Computed values

formula & space group & method & lowest optical-branch frequency at the BZ center (negative for an imaginary mode) [cm⁻¹] \\
\hline
TiTaAl$_{2}$ & P2/m & DFT-PBEsol & 90.41 \\